SnPb5S5Se (Pm, no. 6), neutral antisite Se on the S sublattice (site 5 of 5), 24-atom cell
functional: HSE
theoretical widest DOS gap near the Fermi level E_F: 0.476 eV
theoretical energy separation between the highest filled and lowest empty states: 0.476 eV